Relaxed structures from a DFT study of interstitial Ge near the interface of HfO2/SiO2 on Si0.75Ge0.25(001) strained to Si

They can include metastable forms and reference structures, such as a clean host or a free molecule. Learned potentials proposed many of the starting structures, and made any amorphous part.

A periodic cell (Ge23H4Hf33O130Si100, charge +2), relaxed in r2SCAN:
290
Lattice="10.8885 0 0 0 10.8885 0 1.0626 -0.3853 38.1647" pbc="T T T"
O 2.831 2.756 0.061
O 8.283 8.161 0.106
Si 9.439 9.312 0.194
Si 1.565 1.747 0.338
Si 4.023 3.827 0.308
Si 4.048 9.451 0.319
Si 7.204 6.996 0.408
Si 1.925 7.12 0.35
Si 7.497 1.821 0.487
Si 9.134 3.595 0.484
Si 0.175 8.179 1.523
Ge 2.799 0.088 1.584
Si 8.498 0.075 1.648
Si 5.679 2.769 1.648
Si 3.06 5.56 1.643
Ge 5.567 8.2 1.632
Ge 8.295 5.404 1.742
Ge 0.051 2.773 1.773
Si 4.285 1.378 2.971
Ge 1.552 4.206 3.01
Si 9.791 6.794 2.983
Si 1.513 9.522 2.99
Ge 7.022 9.619 2.977
Si 4.342 6.822 3.129
Si 9.767 1.297 3.185
Si 6.917 4.105 3.15
Si 5.612 0.038 4.389
Ge 2.928 2.746 4.384
Si 8.347 2.714 4.437
Si 0.2 5.523 4.448
Si 2.905 8.202 4.39
Ge 8.393 8.168 4.369
Si 0.252 -0.042 4.485
Si 5.647 5.476 4.531
Si 1.577 1.372 5.819
Si 6.97 1.376 5.764
Si 4.252 4.12 5.805
Si 9.73 4.102 5.787
Si 7.031 6.839 5.839
Si 1.558 6.862 5.775
Si 9.732 9.53 5.79
Si 4.277 9.556 5.783
Ge 8.348 0.013 7.154
Si 2.958 0.05 7.182
Si 0.201 2.74 7.173
Ge 5.606 2.726 7.159
Ge 2.897 5.491 7.184
Si 8.404 5.481 7.182
Si 5.648 8.203 7.183
Ge 11.058 8.158 7.19
Si 9.73 1.377 8.539
Si 4.287 1.379 8.599
Si 1.535 4.11 8.562
Ge 6.997 4.126 8.552
Si 4.31 6.828 8.561
Si 9.714 6.805 8.612
Si 7.001 9.543 8.575
Ge 1.565 9.573 8.557
Si 5.683 0.035 9.948
Si 11.028 0.008 9.928
Si 2.941 2.798 9.916
Ge 8.351 2.705 9.969
Si 5.627 5.474 9.961
Si 11.089 5.454 9.963
Ge 2.956 8.181 9.976
Si 8.353 8.189 9.959
Si 1.546 1.401 11.145
Si 9.695 4.121 11.298
Si 1.552 6.812 11.34
Si 6.977 6.836 11.302
Si 4.367 9.568 11.302
Si 6.992 1.347 11.411
Si 4.301 4.119 11.371
Si 9.686 9.549 11.367
Ge 2.949 0.111 12.53
Ge 11.048 2.662 12.566
Si 2.968 5.537 12.718
Ge 8.325 5.479 12.717
Si 11.087 8.184 12.698
Si 8.325 -0.021 12.815
Si 5.652 2.736 12.778
Ge 5.676 8.196 12.771
Ge 1.552 4.079 13.898
Si 1.636 9.597 13.888
Si 4.279 1.335 14.092
Si 9.76 1.319 14.078
Si 9.736 6.853 14.094
Si 6.974 4.104 14.175
Si 4.224 6.915 14.199
Ge 7.024 9.529 14.369
Si 0.535 0.174 15.321
Si 2.629 2.508 15.25
Si 8.703 2.967 15.341
Si 10.912 5.216 15.256
Si 3.245 8.769 15.373
Si 5.043 10.424 15.424
Si 5.826 5.758 15.469
Si 8.246 7.835 15.65
O 1.556 1.379 15.746
O 9.809 4.102 15.804
O 7.053 6.753 15.886
H 0.797 5.827 16.356
O 3.058 3.315 16.584
O 8.164 2.187 16.666
O 11.177 10.236 16.715
H 5.288 -0.031 16.829
O 2.455 8.636 16.831
O 5.101 5.412 16.882
O 8.889 8.073 17.139
Si 1.261 9.353 17.697
O 6.464 3.547 18.039
Si 2.585 3.379 18.135
Si 7.847 2.711 18.17
O 1.058 3.969 18.232
O 10.022 5.899 18.157
Si 5.305 4.648 18.288
Si 9.776 7.486 18.379
O 11.207 8.241 18.392
O 2.679 1.893 18.735
O 9.216 3.461 18.654
O 3.818 4.217 18.803
Si 10.493 4.481 18.814
O 1.956 10.259 18.838
O 7.437 1.494 19.122
O 5.947 5.571 19.453
Si 2.061 0.753 19.682
O 8.992 7.721 19.804
O 0.56 1.275 20.043
O 6.664 10.06 20.136
Si 7.527 0.536 20.409
O 10.722 4.731 20.382
O 9.123 0.25 20.591
O 2.926 0.563 21.028
Si 6.383 5.178 20.967
Si 10.386 1.024 21.208
O 7.828 4.523 21.238
Si 9.19 7.981 21.398
Hf 5.995 8.788 21.464
O 5.282 4.141 21.592
O 6.375 6.648 21.675
O 10.359 8.946 21.749
O 7.071 1.204 21.8
O 3.25 5.744 21.826
Hf 9.711 4.453 21.988
O 10.025 2.406 22.057
O 4.148 8.218 22.065
O 7.847 8.56 22.22
O 2.844 3.13 22.322
Si 3.886 4.349 22.348
O 9.32 6.57 22.252
O 1.546 7.685 22.311
O 11.046 0.272 22.488
Si 3.008 7.168 22.534
O 5.391 10.263 22.73
Hf 3.14 1.021 22.936
O 11.288 4.805 23.304
Hf 0.692 9.224 23.28
O 2.582 9.946 23.449
Hf 7.571 6.62 23.493
Hf 6.573 0.836 23.683
O 4.894 1.942 23.737
O 1.588 1.803 23.896
O 3.839 4.578 24.01
O 6.463 4.989 23.986
Hf 10.431 1.529 24.103
O 8.854 4.849 24.112
O 8.404 1.969 24.165
O 3.336 7.185 24.212
O 5.873 7.594 24.212
Hf 1.842 3.817 24.323
Hf 4.436 9.173 24.276
O 11.458 7.819 24.82
Hf 10.427 6.022 24.882
O 8.725 7.439 24.945
O 10.635 10.595 24.891
O 6.216 10.131 25.044
Hf 5.03 5.906 25.143
O 3.71 0.325 25.224
Hf 7.503 3.591 25.168
O 10.991 3.062 25.412
O 1.372 5.467 25.626
O 6.573 1.655 25.702
Hf 4.533 2.19 25.864
O 2.708 3.004 26.061
O 5.585 3.997 26.104
Hf 2.147 7.305 26.163
O 3.708 8.758 26.185
O 6.694 6.26 26.488
O 3.753 6.008 26.676
O 8.607 9.754 26.676
O 9.783 5.98 26.764
Hf 6.828 -0.257 26.896
Hf 8.296 7.569 26.93
Hf 10.524 10.411 26.936
O 1.452 0.767 27.021
O 1.274 9.108 27.029
Hf 3.021 10.465 27.05
O 7.991 3.739 27.069
O 9.923 1.442 27.191
Hf 0.932 2.708 27.293
O 4.677 0.896 27.518
O 6.498 8.804 27.708
Hf 6.501 4.902 28.043
O 1.923 6.881 28.233
O 9.97 7.924 28.184
O 7.258 1.115 28.346
O 10.385 3.895 28.365
Hf 8.869 2.48 28.522
O 2.228 3.777 28.488
O 4.889 3.663 28.63
Hf 3.369 5.46 28.644
O 8.02 6.147 28.711
Hf 9.953 5.842 28.892
O 5.214 6.379 29.011
O 2.764 9.692 29.021
O 10.611 10.318 29.038
Hf 0.826 8.498 29.127
Hf 5.587 1.867 29.337
O 0.915 1.846 29.532
Hf 5.78 8.311 29.526
O 7.283 3.443 29.56
O 5.398 10.452 29.81
O 3.728 1.484 30.074
Hf 2.352 2.945 30.349
O 11.055 6.927 30.29
O 9.258 1.857 30.437
O 7.394 8.194 30.523
O 2.897 5.107 30.553
Hf 10.884 0.472 30.741
Hf 3.596 10.34 30.657
O 9.528 4.639 30.905
O 4.41 8.438 31.045
O 0.922 9.346 31.051
O 5.846 2.482 31.4
Hf 7.925 3.211 31.527
O 1.948 0.833 31.775
O 1.053 3.669 31.817
Si 10.57 4.478 32.113
Si 7.716 8.409 32.085
O 3.494 3.367 32.242
O 7.095 4.908 32.243
Hf 11.16 7.846 32.273
O 2.396 7.191 32.429
O 9.173 7.857 32.396
O 9.874 0.083 32.461
O 7.446 9.951 32.468
Hf 2.491 5.161 32.588
Si 4.824 2.581 32.66
O 7.794 1.706 32.813
O 11.228 5.788 32.789
O 6.513 7.58 32.91
O 3.238 9.818 32.86
Si 8.393 0.242 33.079
Si 2.752 0.448 33.149
O 4.257 1.118 33.101
O 4.745 5.925 33.127
Hf 4.076 7.938 33.054
O 9.761 3.559 33.225
Si 6.391 5.932 33.224
O 5.427 3.302 34.015
O 11.265 8.653 34.109
O 1.926 0.728 34.48
O 2.438 5.193 34.592
O 8.218 0.054 34.712
O 7.196 5.827 34.671
Si 9.972 3.4 34.868
O 3.459 7.613 34.986
O 11.488 2.84 35.227
O 8.764 2.505 35.439
O 9.662 4.886 35.431
O 9.304 7.444 35.421
O 3.451 2.526 35.514
Si 5.064 2.746 35.498
Si 10.799 8.127 35.54
Si 1.923 1.908 35.587
Si 8.534 6.041 35.593
Si 2.449 6.472 35.553
Si 7.795 1.228 35.724
O 6.173 1.587 35.759
O 11.872 6.985 36.007
O 5.364 3.84 36.776
Ge 5.244 5.922 36.846
O 10.812 9.226 36.771
O 3.025 5.898 37.035
O 1.836 1.232 37.059
O 7.863 5.967 37.099
O 8.122 0.752 37.226
H 5.744 9.593 37.246
H 10.716 3.643 37.34
O 3.977 7.955 38.011

A periodic cell (Ge23H4Hf33O130Si100, charge +2), relaxed in r2SCAN:
290
Lattice="10.8885 0 0 0 10.8885 0 1.0626 -0.3853 38.1647" pbc="T T T"
O 2.763 2.755 0.102
O 8.378 8.19 0.135
Si 3.959 3.843 0.241
Si 9.549 9.327 0.169
Si 1.521 1.734 0.317
Si 2.023 7.047 0.262
Si 4.068 9.418 0.262
Si 7.21 7.135 0.406
Si 7.493 1.731 0.482
Si 9.176 3.53 0.471
Ge 2.786 0.051 1.535
Si 0.286 8.161 1.469
Si 5.619 2.71 1.632
Si 8.552 0.037 1.666
Si 3.057 5.504 1.651
Ge 5.584 8.254 1.665
Ge 8.318 5.42 1.783
Ge 0.078 2.742 1.852
Si 4.245 1.324 2.979
Ge 1.566 4.223 3.03
Si 9.856 6.863 2.975
Si 1.527 9.511 2.991
Ge 7.039 9.638 3.007
Si 6.911 4.047 3.141
Si 4.349 6.803 3.096
Si 9.76 1.281 3.221
Si 5.615 0.037 4.41
Ge 2.928 2.732 4.393
Si 2.924 8.19 4.378
Ge 8.402 8.167 4.381
Si 8.343 2.695 4.465
Si 0.191 5.504 4.45
Si 5.649 5.473 4.508
Si 0.27 10.828 4.495
Si 1.586 1.359 5.83
Si 6.959 1.37 5.791
Si 4.266 4.108 5.797
Si 9.725 4.098 5.8
Si 7.042 6.814 5.834
Si 1.562 6.86 5.763
Si 4.284 9.535 5.789
Si 9.747 9.521 5.805
Si 2.968 0.035 7.188
Ge 8.348 0 7.162
Si 0.205 2.731 7.177
Ge 5.606 2.726 7.178
Ge 2.9 5.481 7.172
Si 8.405 5.47 7.195
Ge 11.075 8.147 7.198
Si 5.656 8.184 7.18
Si 9.733 1.369 8.544
Si 4.289 1.367 8.607
Si 1.544 4.1 8.562
Ge 6.998 4.121 8.569
Si 4.312 6.815 8.559
Si 9.724 6.795 8.618
Si 7.006 9.524 8.579
Ge 1.572 9.566 8.566
Si 5.688 0.022 9.949
Si 11.033 0 9.931
Si 2.944 2.789 9.92
Ge 8.356 2.695 9.974
Si 11.094 5.441 9.966
Si 5.626 5.468 9.967
Ge 2.962 8.171 9.977
Si 8.36 8.178 9.963
Si 1.549 1.393 11.151
Si 9.701 4.109 11.305
Si 1.559 6.799 11.341
Si 6.982 6.827 11.308
Si 4.373 9.557 11.305
Si 6.998 1.333 11.414
Si 4.306 4.106 11.376
Si 9.693 9.539 11.37
Ge 2.954 0.102 12.528
Ge 11.051 2.652 12.569
Si 2.972 5.528 12.72
Ge 8.328 5.468 12.716
Si 11.093 8.173 12.697
Si 8.331 -0.033 12.818
Si 5.657 2.724 12.78
Ge 5.68 8.188 12.771
Ge 1.559 4.068 13.899
Si 1.642 9.587 13.887
Si 4.284 1.322 14.095
Si 9.763 1.309 14.081
Si 9.742 6.842 14.093
Si 6.978 4.093 14.179
Si 4.23 6.906 14.199
Ge 7.029 9.518 14.371
Si 2.635 2.498 15.25
Si 0.538 0.163 15.318
Si 8.706 2.956 15.342
Si 10.918 5.207 15.255
Si 3.249 8.761 15.374
Si 5.049 10.412 15.425
Si 5.828 5.749 15.467
Si 8.251 7.824 15.646
O 1.562 1.366 15.739
O 9.815 4.091 15.797
O 7.059 6.739 15.878
H 0.807 5.818 16.351
O 3.058 3.307 16.582
O 8.169 2.175 16.666
O 11.179 10.225 16.71
H 5.295 -0.041 16.828
O 2.459 8.63 16.829
O 5.094 5.413 16.876
O 8.895 8.067 17.13
Si 1.264 9.346 17.698
O 6.468 3.553 18.015
Si 2.585 3.372 18.134
O 10.024 5.893 18.145
Si 7.845 2.71 18.167
O 1.058 3.964 18.227
Si 5.306 4.646 18.282
Si 9.778 7.479 18.376
O 11.21 8.231 18.387
O 9.217 3.456 18.647
O 2.679 1.886 18.73
O 3.82 4.211 18.797
Si 10.494 4.478 18.812
O 1.957 10.255 18.834
O 7.419 1.501 19.121
O 5.948 5.568 19.444
Si 2.06 0.749 19.683
O 8.989 7.716 19.794
O 0.558 1.272 20.035
O 6.657 10.062 20.128
Si 7.52 0.538 20.405
O 10.72 4.734 20.377
O 9.119 0.255 20.571
O 2.923 0.561 21.027
Si 6.38 5.181 20.962
Si 10.379 1.026 21.199
O 7.824 4.524 21.228
Si 9.187 7.983 21.389
Hf 5.989 8.794 21.463
O 5.277 4.146 21.584
O 6.373 6.653 21.664
O 10.359 8.949 21.727
O 7.072 1.201 21.799
O 3.245 5.746 21.814
O 10.018 2.41 22.044
Hf 9.705 4.456 21.985
O 4.141 8.222 22.045
O 9.316 6.574 22.243
O 7.846 8.565 22.211
O 2.842 3.131 22.314
Si 3.881 4.353 22.341
O 1.54 7.688 22.298
O 11.033 0.274 22.48
Si 3.003 7.173 22.521
O 5.382 10.271 22.725
Hf 3.138 1.025 22.939
O 11.282 4.808 23.296
Hf 0.684 9.226 23.268
O 2.574 9.948 23.441
Hf 7.568 6.628 23.487
Hf 6.568 0.841 23.684
O 4.893 1.951 23.733
O 1.579 1.806 23.884
O 3.832 4.585 24.001
O 6.458 4.997 23.976
Hf 10.423 1.534 24.096
O 8.848 4.854 24.102
O 8.397 1.977 24.157
O 3.332 7.192 24.199
O 5.867 7.603 24.196
Hf 1.835 3.821 24.318
Hf 4.428 9.18 24.27
O 11.45 7.821 24.807
Hf 10.42 6.025 24.877
O 8.718 7.445 24.938
O 10.623 10.598 24.879
O 6.206 10.137 25.041
Hf 5.024 5.913 25.133
O 3.703 0.333 25.207
Hf 7.495 3.598 25.162
O 10.985 3.066 25.404
O 1.366 5.471 25.617
O 6.569 1.662 25.698
Hf 4.529 2.197 25.862
O 2.702 3.006 26.051
O 5.577 4.005 26.092
Hf 2.141 7.31 26.151
O 3.7 8.765 26.175
O 6.685 6.266 26.478
O 3.746 6.015 26.663
O 8.593 9.76 26.67
O 9.774 5.984 26.755
Hf 6.812 -0.252 26.898
Hf 8.284 7.578 26.925
Hf 10.511 10.416 26.924
O 1.441 0.771 27.006
O 1.265 9.113 27.013
Hf 3.01 10.471 27.039
O 7.981 3.746 27.062
O 9.911 1.447 27.183
Hf 0.923 2.712 27.29
O 4.67 0.895 27.507
O 6.484 8.808 27.706
Hf 6.491 4.909 28.037
O 1.916 6.887 28.218
O 9.962 7.931 28.168
O 7.249 1.121 28.344
O 10.375 3.902 28.357
Hf 8.859 2.487 28.516
O 2.222 3.783 28.474
O 4.883 3.664 28.619
Hf 3.361 5.466 28.634
O 8.011 6.154 28.702
Hf 9.944 5.849 28.882
O 5.206 6.384 29.003
O 2.761 9.699 29.003
O 10.605 10.323 29.021
Hf 0.823 8.505 29.108
Hf 5.577 1.868 29.339
O 0.909 1.859 29.51
Hf 5.761 8.319 29.528
O 7.273 3.451 29.557
O 5.385 10.464 29.805
O 3.715 1.492 30.065
Hf 2.346 2.959 30.342
O 11.047 6.939 30.274
O 9.253 1.868 30.429
O 2.886 5.11 30.536
O 7.384 8.203 30.511
Hf 10.883 0.483 30.718
Hf 3.58 10.342 30.653
O 9.515 4.65 30.899
O 4.395 8.454 31.045
O 0.933 9.357 31.025
O 5.843 2.476 31.405
Hf 7.911 3.224 31.523
O 1.931 0.847 31.762
O 1.043 3.683 31.809
Si 10.564 4.5 32.102
Si 7.707 8.415 32.074
O 3.493 3.377 32.227
O 7.076 4.91 32.247
Hf 11.159 7.863 32.251
O 9.879 0.081 32.43
O 2.381 7.203 32.416
O 9.166 7.864 32.382
O 7.444 9.961 32.454
Hf 2.494 5.175 32.587
Si 4.815 2.586 32.664
O 7.812 1.716 32.818
O 11.214 5.81 32.78
O 6.5 7.593 32.896
O 3.209 9.829 32.859
Si 8.406 0.243 33.055
Si 2.73 0.461 33.139
O 4.236 1.123 33.09
O 4.727 5.937 33.101
Hf 4.049 7.947 33.082
O 9.752 3.592 33.227
Si 6.37 5.947 33.219
O 5.417 3.299 34.018
O 11.257 8.732 34.063
O 1.894 0.756 34.465
O 2.424 5.172 34.571
O 8.269 0.043 34.692
O 7.202 5.871 34.651
Si 9.967 3.429 34.859
O 3.433 7.595 34.976
O 11.483 2.879 35.232
O 8.78 2.504 35.447
O 9.309 7.511 35.384
O 3.46 2.497 35.528
Si 5.08 2.755 35.517
O 9.622 4.904 35.457
Si 8.533 6.115 35.532
Si 10.824 8.167 35.485
Si 1.919 1.934 35.572
Si 2.455 6.432 35.569
Si 7.804 1.213 35.685
O 6.194 1.556 35.705
O 11.848 6.991 35.91
O 10.862 9.249 36.748
O 5.391 3.75 36.804
O 1.777 1.256 37.053
O 2.862 5.841 37.052
O 7.922 6.084 37.091
O 8.138 0.723 37.201
H 5.793 9.612 37.232
H 10.812 3.567 37.346
O 4.071 7.883 37.973
Ge 7.867 4.014 38.067

A periodic cell (Ge23H4Hf33O130Si100, charge -2), relaxed in r2SCAN:
290
Lattice="10.8885 0 0 0 10.8885 0 1.0626 -0.3853 38.1647" pbc="T T T"
Si 1.535 2.047 0.204
O 8.231 8.217 0.151
Si 9.441 9.295 0.242
Si 4.033 9.514 0.302
Si 7.107 7.021 0.438
Si 9.093 3.7 0.542
Si 2.047 7.131 0.521
Si 7.452 1.93 0.578
Ge 5.029 5.032 0.799
Ge 2.854 0.344 1.458
Si 0.217 8.227 1.575
Si 8.52 0.164 1.658
Ge 5.57 8.344 1.682
Si 5.703 2.943 1.785
Ge 10.936 2.892 1.784
Ge 8.293 5.529 1.809
Si 3.084 5.707 2.027
Si 1.543 9.738 2.942
Si 4.291 1.532 3.004
Ge 7.012 9.766 3.022
Ge 1.508 4.314 3.125
Si 9.803 6.897 3.055
Si 9.77 1.419 3.209
Si 6.988 4.209 3.283
Si 4.336 7.116 3.325
Si 5.615 0.201 4.43
Ge 2.923 2.854 4.445
Ge 8.388 8.291 4.403
Si 0.269 0.094 4.495
Si 8.414 2.846 4.532
Si 0.185 5.64 4.544
Si 2.9 8.496 4.489
Si 5.666 5.642 4.58
Si 6.99 1.512 5.814
Si 4.269 4.256 5.835
Si 1.574 7.029 5.803
Si 9.752 9.65 5.81
Si 1.586 1.485 5.88
Si 9.754 4.232 5.905
Si 7.048 6.967 5.912
Si 4.299 9.763 5.891
Ge 8.365 0.129 7.177
Si 0.229 2.854 7.239
Ge 5.616 2.861 7.194
Ge 2.913 5.633 7.197
Si 5.657 8.332 7.226
Ge 11.063 8.284 7.226
Si 2.966 0.214 7.269
Si 8.407 5.611 7.252
Si 9.742 1.485 8.58
Si 1.564 4.243 8.599
Ge 6.995 4.253 8.608
Si 4.325 6.944 8.598
Ge 1.573 9.695 8.607
Si 7.019 9.664 8.612
Si 4.306 1.528 8.663
Si 9.732 6.929 8.663
Si 11.031 0.121 9.963
Si 5.696 0.151 9.973
Ge 8.357 2.807 9.993
Si 2.96 2.939 9.96
Si 5.624 5.595 9.999
Si 11.101 5.565 9.989
Ge 2.964 8.282 10.004
Si 8.364 8.307 9.99
Si 1.559 1.517 11.167
Si 9.709 4.221 11.319
Si 6.99 6.946 11.331
Si 4.385 9.667 11.326
Si 7.006 1.445 11.445
Si 4.316 4.236 11.421
Si 1.563 6.908 11.377
Si 9.695 9.658 11.405
Ge 2.96 0.21 12.526
Ge 11.056 2.762 12.577
Ge 8.338 5.575 12.714
Si 11.09 8.278 12.716
Si 8.333 0.076 12.841
Si 5.659 2.827 12.796
Si 2.971 5.636 12.752
Ge 5.682 8.293 12.79
Ge 1.562 4.161 13.93
Si 1.653 9.689 13.893
Si 4.288 1.416 14.104
Si 9.778 1.408 14.095
Si 9.743 6.933 14.112
Si 6.995 4.194 14.178
Si 4.242 6.998 14.223
Ge 7.035 9.617 14.398
Si 0.545 0.248 15.322
Si 2.635 2.569 15.252
Si 8.711 3.053 15.335
Si 10.91 5.293 15.269
Si 3.258 8.848 15.365
Si 5.042 10.504 15.432
Si 5.842 5.825 15.468
Si 8.244 7.904 15.651
O 1.562 1.447 15.786
O 9.812 4.18 15.851
O 7.044 6.833 15.931
H 0.786 5.906 16.377
O 3.078 3.346 16.611
O 8.142 2.259 16.654
O 11.177 10.297 16.723
H 5.271 0.053 16.841
O 2.449 8.674 16.824
O 5.141 5.413 16.889
O 8.895 8.114 17.155
Si 1.26 9.394 17.68
Si 2.584 3.405 18.145
O 6.429 3.513 18.129
Si 7.839 2.713 18.172
O 1.05 3.98 18.245
O 10.032 5.926 18.189
Si 5.3 4.659 18.295
Si 9.782 7.517 18.378
O 11.207 8.285 18.399
O 9.201 3.478 18.667
O 2.691 1.931 18.777
O 3.803 4.264 18.821
Si 10.484 4.493 18.818
O 1.972 10.283 18.832
O 7.484 1.448 19.093
O 5.946 5.583 19.463
Si 2.081 0.762 19.694
O 8.987 7.726 19.807
O 0.574 1.266 20.061
O 6.68 10.013 20.112
Si 7.548 0.487 20.38
O 10.715 4.713 20.393
O 9.146 0.196 20.568
O 2.944 0.542 21.035
Si 6.383 5.142 20.965
Si 10.39 0.984 21.208
O 7.821 4.47 21.223
Si 9.177 7.942 21.404
Hf 5.993 8.741 21.442
O 5.276 4.102 21.576
O 6.385 6.603 21.689
O 7.095 1.145 21.775
O 3.24 5.685 21.829
O 10.355 8.89 21.768
Hf 9.702 4.407 21.993
O 4.144 8.152 22.026
O 10.019 2.362 22.054
O 9.297 6.523 22.239
O 7.838 8.526 22.224
O 2.842 3.078 22.319
Si 3.886 4.294 22.347
O 1.542 7.625 22.308
O 11.031 0.218 22.487
Si 3.007 7.116 22.528
O 5.408 10.191 22.707
Hf 3.155 0.97 22.962
O 11.285 4.754 23.298
Hf 0.693 9.168 23.289
O 2.581 9.883 23.417
Hf 7.564 6.576 23.507
Hf 6.604 0.766 23.667
O 4.941 1.887 23.688
O 1.57 1.744 23.886
O 3.845 4.513 24.01
O 6.452 4.94 23.968
Hf 10.424 1.464 24.111
O 8.406 1.913 24.142
O 8.845 4.8 24.103
O 3.338 7.132 24.201
O 5.867 7.543 24.214
Hf 1.842 3.75 24.32
Hf 4.426 9.133 24.277
O 11.463 7.757 24.821
Hf 10.428 5.96 24.885
O 8.74 7.39 24.938
O 10.644 10.523 24.884
O 6.215 10.062 25.03
Hf 7.474 3.525 25.147
Hf 5.024 5.853 25.146
O 3.708 0.252 25.176
O 10.978 3.015 25.396
O 1.377 5.409 25.619
O 6.567 1.598 25.672
Hf 4.503 2.125 25.796
O 2.681 2.952 26.067
O 5.575 3.948 26.093
Hf 2.145 7.24 26.184
O 3.706 8.688 26.184
O 6.703 6.202 26.459
O 3.755 5.951 26.685
O 8.601 9.693 26.669
O 9.793 5.924 26.764
Hf 8.301 7.52 26.93
Hf 10.514 10.344 26.937
Hf 6.772 10.546 26.892
O 1.453 0.703 27.01
O 7.995 3.687 27.029
O 1.266 9.039 27.038
O 9.921 1.382 27.148
Hf 3.023 10.395 27.056
Hf 0.922 2.643 27.279
O 4.716 0.804 27.461
O 6.544 8.692 27.71
Hf 6.499 4.845 28.02
O 1.93 6.825 28.243
O 9.962 7.856 28.198
O 7.281 1.053 28.296
O 10.373 3.837 28.337
Hf 8.866 2.418 28.491
O 2.199 3.73 28.473
O 4.856 3.668 28.631
Hf 3.383 5.392 28.674
O 8.005 6.107 28.7
Hf 9.94 5.77 28.901
O 5.227 6.326 29.017
O 10.588 10.25 29.022
Hf 11.693 8.422 29.149
O 2.73 9.644 29.056
Hf 5.566 1.811 29.194
O 0.852 1.777 29.494
O 7.287 3.405 29.494
Hf 5.852 8.228 29.544
O 5.432 10.362 29.729
O 3.7 1.405 29.961
Hf 2.308 2.852 30.302
O 11.059 6.821 30.289
O 9.223 1.78 30.407
O 2.872 5.02 30.563
O 7.468 8.171 30.557
Hf 3.673 10.274 30.648
Hf 10.833 0.388 30.74
O 9.532 4.562 30.866
O 4.479 8.381 31.051
O 11.679 9.24 31.069
O 5.852 2.299 31.221
Hf 7.895 3.121 31.494
O 1.873 0.695 31.688
O 1.034 3.543 31.809
O 3.466 3.196 32.134
Si 10.561 4.38 32.086
Si 7.742 8.328 32.139
O 7.081 4.815 32.19
Hf 11.185 7.731 32.329
Si 4.78 2.332 32.429
O 2.436 7.031 32.421
O 9.845 0.046 32.494
O 9.197 7.77 32.463
Hf 2.512 5.015 32.626
O 7.452 9.851 32.573
O 4.184 0.843 32.775
O 7.751 1.621 32.763
O 11.253 5.662 32.784
O 3.108 9.614 32.816
O 6.506 7.478 32.885
Si 2.639 0.248 33.063
Si 8.369 0.192 33.141
O 4.775 5.789 33.112
Hf 4.101 7.798 33.07
O 9.705 3.489 33.177
Si 6.429 5.825 33.234
O 5.468 2.996 33.713
O 11.428 8.504 34.151
O 1.795 0.535 34.378
O 2.491 5.083 34.636
O 7.333 5.78 34.597
O 8.159 0.081 34.772
Si 9.951 3.35 34.831
O 3.6 7.46 35.005
O 11.459 2.728 35.103
O 3.413 2.231 35.174
Si 4.982 2.698 35.222
O 8.717 2.51 35.405
O 9.733 4.839 35.392
O 9.482 7.361 35.404
Si 1.867 1.756 35.459
Si 8.61 6.013 35.602
Si 2.638 6.324 35.65
Si 10.969 8.013 35.614
Si 7.726 1.275 35.781
O 6.119 1.661 35.757
O 4.952 4.104 35.986
O 1.197 6.908 36.118
O 10.918 9.136 36.809
O 1.804 1.199 36.973
O 7.969 6.032 37.073
O 3.215 5.694 37.181
H 5.719 9.579 37.192
O 8.04 0.875 37.297
H 10.666 3.699 37.37
Si 4.36 4.29 37.502
O 3.417 2.995 37.828
O 3.971 7.98 38.05
